{"compound": "B2 FeRh", "system": "(110)-oriented surface", "method": "r²SCAN", "remark": "on (110), O next to Fe, H to Rh", "H2O dissociation barrier relative to the adsorbed molecule at the r2SCAN level [eV]": 0.66, "Ea(H2O(g) dissociative adsorption, r2SCAN) [eV]": 0.11, "transition-state (TS) energy for H2O splitting at the r2SCAN level [eV]": 0.111}
{"compound": "Heusler Co2FeSn", "space_group": "Fm-3m, cubic", "system": "(110)-oriented surface", "method": "r²SCAN", "remark": "on (110), next to Co and Fe", "H2O dissociation barrier relative to the adsorbed molecule at the r2SCAN level [eV]": 0.55, "Ea(H2O(g) dissociative adsorption, r2SCAN) [eV]": 0.15, "H2O dissociated-state energy with the fragments next to each other (r2SCAN meta-GGA) [eV]": -0.91, "transition-state (TS) energy for H2O splitting at the r2SCAN level [eV]": 0.154}
{"compound": "V3N2", "space_group": "R-3c, rhombohedral", "system": "(11-23)-oriented surface", "method": "r²SCAN", "remark": "on (11−23), O next to V, H to N and V", "H2O dissociation barrier relative to the adsorbed molecule at the r2SCAN level [eV]": 0.10}
{"compound": "CuGeAsS", "space_group": "R3m, rhombohedral", "system": "(11-20)-oriented surface", "method": "r²SCAN", "remark": "on (11−20), O next to Ge, H to As", "H2O dissociation barrier relative to the adsorbed molecule at the r2SCAN level [eV]": 0.62, "transition-state (TS) energy for H2O splitting at the r2SCAN level [eV]": -0.09, "H2O dissociated-state energy with the fragments next to each other (r2SCAN meta-GGA) [eV]": -0.88}
{"compound": "TiTaC2", "space_group": "R-3m, rhombohedral", "system": "(10-14)-oriented surface", "method": "r²SCAN", "remark": "on (10−14), O next to Ta, H to C and Ta", "H2O dissociation barrier relative to the adsorbed molecule at the r2SCAN level [eV]": 0.50, "transition-state (TS) energy for H2O splitting at the r2SCAN level [eV]": -0.095}
{"compound": "TiNbC2", "space_group": "R-3m", "system": "(01-18) surface", "method": "r²SCAN", "remark": "on (01−18), O next to Ti, H to C and Ti", "H2O dissociation barrier relative to the adsorbed molecule at the r2SCAN level [eV]": 0.50, "transition-state (TS) energy for H2O splitting at the r2SCAN level [eV]": -0.119}
{"compound": "In3Se4", "space_group": "R-3m, rhombohedral", "system": "(0001)-oriented surface", "method": "r²SCAN", "remark": "on (0001), O next to In, H to Se", "H2O dissociation barrier relative to the adsorbed molecule at the r2SCAN level [eV]": 1.41, "Ea(H2O(g) dissociative adsorption, r2SCAN) [eV]": 1.29, "H2O dissociated-state energy with the fragments next to each other (r2SCAN meta-GGA) [eV]": 1.14, "transition-state (TS) energy for H2O splitting at the r2SCAN level [eV]": 1.288}
{"compound": "Pt8Sb", "space_group": "I4/mmm, tetragonal", "system": "(301)-oriented surface", "method": "r²SCAN", "remark": "on (301), next to Pt", "H2O dissociation barrier relative to the adsorbed molecule at the r2SCAN level [eV]": 0.86, "Ea(H2O(g) dissociative adsorption, r2SCAN) [eV]": 0.47, "H2O dissociated-state energy with the fragments next to each other (r2SCAN meta-GGA) [eV]": 0.30, "transition-state (TS) energy for H2O splitting at the r2SCAN level [eV]": 0.469}
{"compound": "D8m W5Si3", "system": "(101)-oriented surface", "method": "r²SCAN", "remark": "on (101), next to W", "H2O dissociation barrier relative to the adsorbed molecule at the r2SCAN level [eV]": 0.50, "H2O dissociated-state energy with the fragments next to each other (r2SCAN meta-GGA) [eV]": -2.10}
{"compound": "Co2B", "space_group": "I4/mcm, tetragonal", "system": "(211)-oriented surface", "method": "r²SCAN", "remark": "on (211), next to Co", "H2O dissociation barrier relative to the adsorbed molecule at the r2SCAN level [eV]": 0.85, "Ea(H2O(g) dissociative adsorption, r2SCAN) [eV]": 0.19, "H2O dissociated-state energy with the fragments next to each other (r2SCAN meta-GGA) [eV]": -0.93, "transition-state (TS) energy for H2O splitting at the r2SCAN level [eV]": 0.189}
{"compound": "FePd4", "space_group": "I4/m, tetragonal", "system": "(121)-oriented surface", "method": "r²SCAN", "remark": "on (121), O next to Fe, H to Pd", "H2O dissociation barrier relative to the adsorbed molecule at the r2SCAN level [eV]": 0.75, "Ea(H2O(g) dissociative adsorption, r2SCAN) [eV]": 0.18, "transition-state (TS) energy for H2O splitting at the r2SCAN level [eV]": 0.179}
{"compound": "A15 Nb3Ge", "space_group": "Pm-3n, cubic", "system": "(211)-oriented surface", "method": "r²SCAN", "remark": "on (211), next to Nb", "H2O dissociation barrier relative to the adsorbed molecule at the r2SCAN level [eV]": 0.36, "H2O dissociated-state energy with the fragments next to each other (r2SCAN meta-GGA) [eV]": -2.86, "transition-state (TS) energy for H2O splitting at the r2SCAN level [eV]": -0.64}
{"compound": "Sr2Ho3Te6", "space_group": "C2/m", "system": "(10-1) surface", "method": "r²SCAN", "remark": "on (10−1), O next to Ho, H to Te", "H2O dissociation barrier relative to the adsorbed molecule at the r2SCAN level [eV]": 1.04, "Ea(H2O(g) dissociative adsorption, r2SCAN) [eV]": 0.13, "transition-state (TS) energy for H2O splitting at the r2SCAN level [eV]": 0.131}
{"compound": "K2InBi", "space_group": "Pbcm", "system": "(110) surface", "method": "r²SCAN", "remark": "on (110), O next to K, H to Bi and K", "H2O dissociation barrier relative to the adsorbed molecule at the r2SCAN level [eV]": 0.51, "transition-state (TS) energy for H2O splitting at the r2SCAN level [eV]": -0.203}
{"compound": "In5S7", "space_group": "C2/m", "system": "(001) surface", "method": "r²SCAN", "remark": "on the second side of (001), O next to In, H to S", "H2O dissociation barrier relative to the adsorbed molecule at the r2SCAN level [eV]": 1.13, "Ea(H2O(g) dissociative adsorption, r2SCAN) [eV]": 0.47, "H2O dissociated-state energy with the fragments next to each other (r2SCAN meta-GGA) [eV]": 0.41, "transition-state (TS) energy for H2O splitting at the r2SCAN level [eV]": 0.472}
{"compound": "Hf6C5", "space_group": "C2/m, monoclinic", "system": "(131)-oriented surface", "method": "r²SCAN", "remark": "on (131), O next to Hf, H to C and Hf", "H2O dissociation barrier relative to the adsorbed molecule at the r2SCAN level [eV]": 0.20, "transition-state (TS) energy for H2O splitting at the r2SCAN level [eV]": -0.707}
{"compound": "Hf3Zn3C", "space_group": "Fd-3m, cubic", "system": "(111)-oriented surface", "method": "r²SCAN", "remark": "on the Hf side of (111), next to Hf", "H2O dissociation barrier relative to the adsorbed molecule at the r2SCAN level [eV]": 0.20, "H2O dissociated-state energy with the fragments next to each other (r2SCAN meta-GGA) [eV]": -3.23, "transition-state (TS) energy for H2O splitting at the r2SCAN level [eV]": -0.894}
{"compound": "TiWNi6", "space_group": "Pmm2, orthorhombic", "system": "(001)-oriented surface", "method": "r²SCAN", "remark": "on the first side of (001), next to Ni and Ti", "H2O dissociation barrier relative to the adsorbed molecule at the r2SCAN level [eV]": 0.42, "transition-state (TS) energy for H2O splitting at the r2SCAN level [eV]": -0.141}